Computed values

Task: estimate the r2SCAN result for rhombohedral intermetallic Sr2NiPd3(20-25) (R-3m) (no spin).
Answer: E_vac − EF 2.81 eV

Task: estimate the r²SCAN+rVV10 result for orthorhombic Zr2Te5 (zirconium telluride) (Cmcm).
Answer: formation energy per atom -0.68 eV per atom

Task: estimate the r2SCAN result for FeRuPd2Al4 (P4/mmm).
Answer: modulus of rigidity 92 GPa and E 235 GPa

Task: estimate the r2SCAN result for orthorhombic SmGdCrNiSi4(105) (Pmmn).
Answer: E_vac − EF 4.00 eV